Computed values

DFT-PBEsol gives trigonal HfMoCN (space group #156) an average DOS within approximately ±0.2 eV of the Fermi level of 0.358 states/eV per atom, an average band velocity magnitude at EF of 3.573 10⁵ m/s, an isotropic shear modulus μ (Hill approximation) of 178.9 GPa, an isotropic Young's modulus in the Voigt–Reuss–Hill (VRH) scheme of 447.0 GPa, an elastic constant C11 of 523.5 GPa and an elastic constant C12 of 197.9 GPa.
DFT-PBEsol gives trigonal Ag2H (space group #164) an average DOS within approximately ±0.2 eV of the Fermi level of 0.138 states/eV per atom, an isotropic shear modulus μ (Hill approximation) of 21.80 GPa, an isotropic Young's modulus in the Voigt–Reuss–Hill (VRH) scheme of 61.73 GPa, an elastic constant C11 of 171.9 GPa, an elastic constant C12 of 117.5 GPa and an elastic constant C13 of 84.05 GPa.